Calculated properties

Within DFT-LDA, wurtzite GaN (P63mc) (-3% uniaxial strain along [0001], other dimensions held) is found to have an energy relative to the unstrained cell of 12.82 meV/atom and a uniaxial stress, positive in tension of -12.40 GPa.
cubic SnSb (Fm-3m, No. 225) (on the lattice of SnAs) was studied in r2SCAN meta-GGA, where its bulk modulus equals 137 GPa.
Within DFT (PBEsol), rock salt NbC (+0.8% biaxial strain in the (111) plane) is found to have a lowest optical phonon at the zone centre (negative if imaginary) of 529.5 cm⁻¹.
cubic Ca4Te3Se (Pm-3m, No. 221) was studied in DFT (PBEsol), where its mean electron mass equals 0.33 m_e.